First-principles data

HfO2 (amorphous, bare surface), reaction [C4H9S]* + Hf(NMe2)4 → NMe2* + [C4H9S]Hf(NMe2)3 (Hf(NMe2)4 = tetrakis(dimethylamido)hafnium) at a full inhibitor layer of butanethiol (bound by BuSH → C4H9S* + H*; 0.8 per nm²), supercell area 1.19 nm², p_gas = 10 Pa by transition-state theory on r2SCAN+rVV10 (remark: not checked against measurements; in the adsorbed product the ligand only bridges to the surface; no saddle was found; one patch of a glass that a learned potential made; the products lie above the transition state; with estimated vibrations) => log10 of the net rate per site in s⁻¹, ignoring competing reactions (150 °C) -17.6, log10 of the net rate per site in s⁻¹, ignoring competing reactions (250 °C) -10.0, log10 of the net rate per site in s⁻¹, ignoring competing reactions (350 °C) -4.8